First-principles data

Compound	System	Theory	Remark	Energy of the proposed path's top above the separately adsorbed products [eV]	Energy of the proposed path's top relative to the gas-phase reactant [eV]
formation of O2* and O* from O3* on the Ir(111) slab with EtCp preadsorbed at a surface density of 1.2 nm⁻²	surface cell area 1.61 nm²	rev-vdW-DF2	this method missed its lab check on clean surfaces' barriers; no saddle, as the path falls straight to the products	2.10	-2.91